Crystal; Case; Functional; Remark; Adsorption energy (negative if bound) [eV]
C₂H₄ precursor or reactant on a dried a-SiO₂ film surface with strained, exposed Si and 1.4 free OH/nm²; coverage 0.69 per nm², intact; rev-vdW-DF2//r2SCAN+rVV10; "the same calculation in r2SCAN+rVV10 missed its lab check; one small patch, and a learned potential made the glass; the surface is metastable, as it has a lower form; at best metastable, as a reacted form is lower in r2SCAN+rVV10"; -0.38